| formula | case | theory | remark | nuclear quadrupole coupling constant C_Q of ¹⁷O [MHz] |
|---|---|---|---|---|
| amorphous InGaZnO₄ | O atom (bonded to 1 In and 2 Zn; 3.98 Å from the defect) at interstitial H (charge +1; as a hydroxyl; nearest metals In at 2.6 Å, In at 2.6 Å, In at 2.8 Å, Ga at 3.3 Å and In at 3.3 Å) | LAK on r²SCAN geometries | such values missed their lab check; a learned potential made the glass | 4.57 |